Calculations on LiRaCl3 (Pm-3m) with r²SCAN, of the electrons alone, at long wavelengths yield a refractive index of 1.780 and a birefringence of 0.000.
With r²SCAN, of the electrons alone, at long wavelengths, we obtain for NaLi(NO3)2 (P21/c) a refractive index of 1.538 and a birefringence of 0.239.
With r²SCAN, of the electrons alone, at long wavelengths, we obtain for KDyTi2O6 (Pmc21) a refractive index of 2.312 and a birefringence of 0.098.
With r²SCAN, of the electrons alone, at long wavelengths, we obtain for CuVO3 (R3c) a refractive index of 4.179 and a birefringence of 1.562.